r²SCAN+rVV10 predicts that O-vacancy defect near the interface of an amorphous Al2O3 film on amorphous InGaZnO4 (5.1 Å into the amorphous Al2O3 from interface 1, total charge 0, reaction: the O vacancy + H2 → 2 H on its cations) (remark: one path at one site in one model; not checked against measurements) has an energy of the final state relative to the neutral site alone and H2 in the gas of -0.20 eV.